DFT results

compound  symmetry  case  functional  result
tetragonal Ga2CuPd4Mn  P4/mmm  at 6 gigapascals  PBEsol+DMFT  largest paramagnetic-state d-shell local moment at long times 3.846 μ_B; maximum short-time (τ = 0) d-shell moment 3.950 μ_B
cubic VSi4  Im-3m  -  PBEsol+DMFT  largest paramagnetic-state d-shell local moment at long times 0.130 μ_B; maximum short-time (τ = 0) d-shell moment 1.812 μ_B; mass enhancement m*/m 1.088
rhombohedral Pd3Co2Fe2  R3m  -  PBEsol+DMFT  largest paramagnetic-state d-shell local moment at long times 2.544 μ_B; maximum short-time (τ = 0) d-shell moment 2.792 μ_B
trigonal VTi3C2P2  P-3m1  -  PBEsol+DMFT  largest paramagnetic-state d-shell local moment at long times 0.144 μ_B; maximum short-time (τ = 0) d-shell moment 1.786 μ_B; mass enhancement m*/m 1.130